Computed values

the copper titanium oxide Cu2Ti3O8 (C2/m) was studied in r2SCAN+U, with HSE06's ε∞, where its static dielectric constant equals 32.0.
V2O5 (P42/mbc) was studied in r2SCAN+U, where its static dielectric constant equals 24.9. In experiments on V2O5 (Pmmn), the static permittivity is 13.8.
Within DFT (r2SCAN), the lithium thorium tungsten nitride Li2ThWN4 (Pc) is found to have a static dielectric constant of 14.9.
the magnesium zirconium tantalum nitride Mg5ZrTa2N8 (P-1) was studied in DFT (r2SCAN), where its static dielectric constant equals 79.1.
Within DFT (r2SCAN), ZrScLaBaO6 (Pc) is found to have a static dielectric constant of 34.0.
Within hybrid DFT (HSE06), ordered Hf0.25Ti0.75O2 (P2) is found to have a static dielectric constant of 59.4.
ordered Ga0.6Al0.4As (C2) was studied in HSEsol, where its static dielectric constant equals 11.5.
the strontium oxide SrO2 (Immm) was studied in DFT (r2SCAN), where its static dielectric constant equals 8.7.
the gallium vanadium oxide Ga2V4O13 (C2/m) was studied in r2SCAN+U, where its static dielectric constant equals 46.6.
Within DFT (r2SCAN), the strontium lanthanum oxide SrLa2O4 (Pnma) is found to have a static dielectric constant of 28.8.
Within r2SCANh, WSrON2 (Pna21) is found to have a static dielectric constant of 29.1.
BiIn2S4 (P4/nnc) was studied in DFT (r2SCAN), where its static dielectric constant equals 14.7.